Computed values

HSEsol gives CaNb2O6 (Pbcn) an electronic permittivity of 4.15.